VNbO$_4$ (space group C2/m) / GGA-PBEsol / theoretical band gap E$_g$ 0.00 eV
lithium indium pyrophosphate (LiInP$_2$O$_7$) (space group P2$_1$) / GW (G0W0 from r2SCAN) / theoretical largest spacing between adjacent energy levels near the Fermi level 7.277 eV / theoretical HOMO-LUMO gap 7.277 eV